| crystal | symmetry | case | method | largest B–ligand distance in the first coordination shell [Å] | lattice strain perpendicular to the (010) planes [%] |
|---|---|---|---|---|---|
| B4P3N | Imm2 | +3% biaxial strain in the (010) plane | r2SCAN+rVV10 | 1.865 | 0.324 |
| BN | No. 42 | under biaxial strain of +1% in the (010) plane | r2SCAN+rVV10 | 1.459 | 0.116 |